Computed values

## Ti(N(CH$_{3}$)$_{2}$)4/purge/Al(CH$_{3}$)$_{3}$/purge thermal ALD process for Al$_{3}$Ti on Al$_{3}$Ti(110) (Al termination), doses: 10 Pa for 2 s then 100 Pa for 10 s, with 5 s purges
a mean-field microkinetic model on RPBE//rev-vdW-DF2 (worse than guessing on published processes) results
remark: this model missed its lab check; the model has no sink for the precursor's carbon, so any that stays limits growth; saturation is unsure, as dense layers rebuild the surface; the cycles deposit an excess of the co-reactant's metal, with solid C favoured; the co-reactant alone keeps depositing its own metal; not yet steady
net areal density of Al atoms added per cycle at 400 °C: 3.2 atoms/nm²

## thermal ALD of ZrAl3 on Al-terminated D023-ZrAl3(110) from ZrCl4, then Al(N(CH3)2)3, then H2, doses: 10 Pa for 2 s then 100 Pa for 10 s then 100 Pa for 10 s, with 5 s purges
a mean-field microkinetic model on optB88-vdW//rev-vdW-DF2 (worse than guessing on published processes) results
remark: this model missed its lab check; saturation is unsure, as dense layers rebuild the surface; self-limited growth, with solid C favoured; the amount may depend on the film's assumed reach
net areal density of Al atoms added per cycle at 400 °C: 6.9 atoms/nm²
net areal density of Zr atoms added per cycle at 400 °C: 2.3 atoms/nm²

## thermal ALD of CuAl on Al/Cu-terminated η2-CuAl(001) (axes b < c < a) from [Cu(Me-amd)]2, then Al(CH3CH(CH2)CH3)3, doses: 10 Pa for 2 s then 100 Pa for 10 s, with 5 s purges, Me-amd: N,N'-dimethylacetamidinate
a mean-field microkinetic model on r2SCAN+rVV10//rev-vdW-DF2 (worse than guessing on published processes) results
remark: this model missed its lab check; growth from the precursor alone may be false; the precursor already loosens a ligand as it lands; the model has no sink for the precursor's carbon, so any that stays limits growth; no growth of CuAl, with solid AlN favoured; that may be false, as this functional puts deposition too far uphill; the co-reactant alone keeps depositing its own metal
net areal density of Al atoms added per cycle at 200 °C: 0.00 atoms/nm²
net areal density of Cu atoms added per cycle at 200 °C: 0.010 atoms/nm²

## thermal ALD of CoAl on Al/Co-terminated CoAl(110) from Co(tmeda)Cl2, then Al(N(CH3)2)3, then H2, doses: 10 Pa for 2 s then 100 Pa for 10 s then 100 Pa for 10 s, with 5 s purges, tmeda: tetramethylethylenediamine
a mean-field microkinetic model on r2SCAN+rVV10//rev-vdW-DF2 (worse than guessing on published processes) results
remark: this model missed its lab check; the model has no sink for the precursor's carbon, so any that stays limits growth; the slab's lower magnetic state isn't used; no growth of CoAl, with solid AlN favoured; that may be false, as this functional puts deposition too far uphill
net areal density of Al atoms added per cycle at 100 °C: 0.017 atoms/nm²
net areal density of Co atoms added per cycle at 100 °C: 0.00 atoms/nm²
net areal density of Al atoms added per cycle at 200 °C: 0.00 atoms/nm²
net areal density of Co atoms added per cycle at 200 °C: 0.00 atoms/nm²

## NiCp2/AlH(CH$_{3}$)$_{2}$ thermal ALD process for Ni$_{2}$Al$_{3}$ on Al-terminated Ni$_{2}$Al$_{3}$(10$\bar{1}$1), doses: 10 Pa for 2 s then 100 Pa for 10 s, with 5 s purges
a mean-field microkinetic model on r2SCAN+rVV10//rev-vdW-DF2 (worse than guessing on published processes) results
remark: this model missed its lab check; the model has no sink for the precursor's carbon, so any that stays limits growth; the cycles deposit an excess of the co-reactant's metal; the co-reactant alone keeps depositing its own metal
net areal density of Al atoms added per cycle at 100 °C: 11 atoms/nm²
net areal density of Ni atoms added per cycle at 100 °C: 0.00 atoms/nm²

## thermal ALD of CuAl2 on Al/Cu-terminated θ-CuAl2(101) from Cu(acac)2, then Al(CH3)2Cl, then H2, doses: 10 Pa for 2 s then 100 Pa for 10 s then 100 Pa for 10 s, with 5 s purges, acac: acetylacetonate
a mean-field microkinetic model on rev-vdW-DF2 (worse than guessing on published processes) results
remark: this model missed its lab check; growth from the precursor alone may be false; the precursor already loosens a ligand as it lands; the model has no sink for the precursor's carbon, so any that stays limits growth; saturation is unsure, as dense layers rebuild the surface; self-limited growth, off the film's composition, with solid Al2O3 favoured; not yet steady
net areal density of Al atoms added per cycle at 400 °C: 0.11 atoms/nm²
net areal density of Cu atoms added per cycle at 400 °C: 0.16 atoms/nm²

## thermal ALD of NiAl on Al-terminated NiAl(100) from Ni(tmeda)Cl2, then AlH3(N(CH3)3), doses: 10 Pa for 2 s then 100 Pa for 10 s, with 5 s purges, tmeda: tetramethylethylenediamine
a mean-field microkinetic model on r2SCAN+rVV10//rev-vdW-DF2 (worse than guessing on published processes) results
remark: this model missed its lab check; growth from the precursor alone may be false; the precursor already loosens a ligand as it lands; the model has no sink for the precursor's carbon, so any that stays limits growth; the precursor may be bound too weakly, as this method favours another spin; saturation is unsure, as dense layers rebuild the surface; unlimited, CVD-like growth from an endless supply of gas, off the film's composition, with solid C favoured; the amount may depend on the film's assumed reach; the co-reactant alone keeps depositing its own metal
net areal density of Al atoms added per cycle at 400 °C: 7.1e+06 atoms/nm²
net areal density of Ni atoms added per cycle at 400 °C: 31 atoms/nm²

## RuAl on Al-terminated RuAl(100) (thermal ALD, pulse order: RuH$_{2}$(PF$_{3}$)$_{4}$, Al(CH$_{3}$CH(CH$_{2}$)CH$_{3}$)3), doses: 10 Pa for 2 s then 100 Pa for 10 s, with 5 s purges
a mean-field microkinetic model on optB88-vdW//rev-vdW-DF2 (worse than guessing on published processes) results
remark: this model missed its lab check; growth from the precursor alone may be false; the cycles deposit an excess of the co-reactant's metal, off the film's composition; the amount may depend on the film's assumed reach; the co-reactant alone keeps depositing its own metal
net areal density of Al atoms added per cycle at 400 °C: 7.1e+06 atoms/nm²
net areal density of Ru atoms added per cycle at 400 °C: 1.8 atoms/nm²